DFT results

layered perovskite La2Ti2O7 in P21, N_O, 2a site at (0.27, 0.66, 0.59) by r2SCAN with HSE06 band edges -> (+3/+2) defect level above the top of the valence band 1.46 eV, (+3/+2) defect level below the bottom of the conduction band 3.03 eV